Calculated properties

| Formula | Symmetry | Method | Result |
|---|---|---|---|
| Li4CuI5 | R3m | r2SCAN + SOC | VB spin splitting 0.00 meV; magnitude of the conduction-band spin splitting 0.00 meV; spin-splitting strength α in the conduction band 0.08 eV Å |
| tetragonal CaIrSn5 | P4/mmm | r2SCAN meta-GGA | n(Ir 5d) per atom summed over filled states 8.2; normalized first moment of the occupied Ir 5d projected density of states about EF -3.14 eV; n(Sn 5s) per atom summed over filled states 1.6; normalized first moment of the occupied Sn 5s projected density of states about EF -7.29 eV; n(Sn 5p) per atom summed over filled states 2.6; normalized first moment of the occupied Sn 5p projected density of states about EF -3.50 eV |